Simulation summary

At the SevenNet-0 (machine-learned potential) level, GaScN2 (R-3m) (on the lattice of ScAlN2) shows a c44 of 114.6 GPa.